r²SCAN+rVV10 run on Ir(111) clean surface, reaction CoCp2 → Co(C5H5)* + C5H5* (dissociative adsorption), A = 1.02 nm² per surface cell (remark: the saddle covers only a later part of the step; the saddle may be that of another motion) finished: Bader charge of the reacting Ir atom at the transition state = 0.08 e, Bader charge of the reacting Co atom at the transition state = 0.74 e